crystal, symmetry, case, measured, functional, result
Sr₄HfPbO₈, "P2/m, #10", +4.5% shear strain between [001] and [010], -, PET-MAD-S 1.6 (machine-learned potential), energy relative to the unstrained cell 6.091 meV/atom; shear stress 2.840 GPa
Rh2O3(II)-type Ga₂O₃, -, +2% biaxial strain in the (100) plane, unstrained Ga2O3 (C2/m): band gap 4.8 eV (approximate), HSE06, computed band gap 4.06 eV
Mo₃S₄SeTe, "Cm, #8", at 2 GPa, -, HISS, computed smallest direct gap 2.021 eV
TiZrCrMo3, R3m, -, -, PET-OMat-S (machine-learned potential), volume 16.8 Å³/atom
LaAu₂Zn₃, "P6/mmm, #191", -, -, r2SCAN, phonon-limited resistivity at 300 K 33.7 μΩ cm
Y₂PdTe, "R-3m, #166", -, -, HSE06, lowest optical phonon at the zone centre (negative if imaginary) 95.49 cm⁻¹
KTaAs2, I-42d, -, -, HSEsol, computed smallest direct gap 1.091 eV
YAgCu, "I4mm, #107", -, -, HSE06, computed band gap 0.00 eV